Within DFT-r2SCAN, SrRhPdP2 [I-4m2, tetragonal] is found to have a heat of formation of -0.90 eV per atom.